Simulation summary

According to r2SCAN with hybrid band edges, the Si–a-Ta2Zr2O9 interface (remark: a learned potential made the glass; this method failed its lab check) has an electron barrier of 0.80 eV and a hole barrier of 3.636 eV.

According to r2SCAN+rVV10, Fm-3m Co(111) on P4/mmm PdHg(110) has a work of separation of 2.85 J/m², a shortest distance across of 2.56 Å and a contact potential of 0.59 eV.

At the r2SCAN with HSE06 band edges level, an YPt2/In2AsP(110) stack (remark: this method failed its lab check) shows an electron barrier of -0.30 eV and a hole barrier of 1.05 eV.

According to r2SCAN with HSE06 band edges, a ScPt3/4H-SiC(000-1) stack (remark: this method failed its lab check) has an electron barrier of 1.08 eV and a hole barrier of 2.06 eV.